Calculated properties

Calculations on the (010) surface of FeNb2O6 (C2/m) (5.6 Å film) with PBEsol+DMFT yield a largest lasting moment of a d shell in the paramagnet of 3.881 μB and a largest instantaneous moment of a d shell of 3.899 μB. Calculations on Vac_Ni (q = 0) in tetragonal MgNi4P2 (P4_2/mnm) (28-atom cell) with HISS yield a density of states within about 0.4 eV of the Fermi level of 0.355 states/eV per atom. With HSE06, we obtain for Pb5Sn3SeTe7 (R3m) a calculated widest gap near the Fermi level of 0.762 eV and a calculated gap between filled and empty levels of 0.762 eV. Calculations on a (11-20)-oriented film of KScSe2 (about 14 Å thick (on the ordered crystal's own axes), with Rb for the outermost K) with LDA yield an electron affinity of 2.87 eV. With SevenNet-0 (machine-learned potential), we obtain for SrPbZn2O2S2 (P3m1) (remark: doubtful: it includes the strain energy of another functional's geometry) a formation energy of -1.39 eV per atom. With SevenNet-l3i5 (machine-learned potential), we obtain for triclinic MgZn5Ge3O12 (P1) a formation energy of -1.70 eV per atom. Calculations on a vanadium dopant on an Al site in wurtzite aluminum nitride (1 in 36) with r2SCAN yield a lattice constant a of 3.114 Å, a lattice constant c of 4.981 Å, a mean distance from the doped site to its 4 nearest neighbours of 1.976 Å and a change in volume per atom of 0.473 %. With LDA, we obtain for I_Se (site 3 of 3) in hexagonal W2Se3Te (P-6m2) (1 in 18) a calculated gap between filled and empty levels of 0.000 eV and a calculated widest gap near the Fermi level of 0.281 eV. With HSE06, we obtain for Bi_Te in orthorhombic K2HgTe2 (Ibam) (1 in 12) a substitution energy of 1.86 eV. Calculations on 4H-AgI (P63mc) with rVV10 yield a mean electron effective mass of 0.19 electron masses. When AgI (phase not stated) is measured, the electron mass is 0.53 m_e (weighted average over directions). Calculations on tetragonal AgNi2VS4 (P-42m) with r2SCAN yield a lattice constant a of 5.336 Å and a lattice constant c of 5.810 Å. Calculations on Bi3SbS2Se2Te2 (Pm) with HSE06+D3 yield a density of 6.843 g/cm³, a mean distance to the nearest neighbour of 2.824 Å, a lattice constant a of 7.166 Å, a lattice constant b of 4.141 Å, a lattice constant c of 10.24 Å and a β of the conventional cell of 101.7 °.